* SnHfSi$_{2}$O$_{8}$ (Immm, No. 71): HSEsol calculated band gap 4.35 eV
* MnSb, thin film exposing the (11$\bar{2}$0) face, approx. thickness 8 Å, Ni instead of the outermost Mn: PBE density of states within about 0.2 eV of the Fermi level 0.766 states/eV per atom, spin polarisation near the Fermi level -4.93 %, largest spin moment on one atom 2.545 μB
* TiHfGe$_{2}$Si$_{2}$ (110) (F222, No. 22), film thickness 4.3 Å: PBEsol mean distance to the nearest neighbour 2.529 Å, distance between the film's outermost nuclei 3.277 Å, shortest distance between two atoms 2.474 Å
* PdK$_{2}$F$_{6}$ (Fm$\bar{3}$m, No. 225): mBJ (remark: doubtful) hole mass (harmonic mean over directions) 8.617 m_e
* ZrTi2C3 (P-3m1): r2SCAN lattice constant a 3.162 Å, lattice constant c 7.708 Å
* MoW$_{2}$Si$_{6}$ (C222, No. 21), neutral vacancy on the W sublattice, 36-atom host supercell, chemical potentials taken from the elemental phases: PBE defect formation energy 2.18 eV
* Ga$_{3}$Te$_{2}$Se (Cm, No. 8): PET-MAD-S 1.6+D3(BJ) (machine-learned potential) volume 28.7 Å³/atom
* SnSi$_{4}$Ge$_{5}$ (Cm, No. 8), B on the Si site (site 3 of 4), 1 out of 12: revPBE+D3(BJ) calculated widest gap near the Fermi level 0.276 eV, calculated gap between filled and empty levels 0.000 eV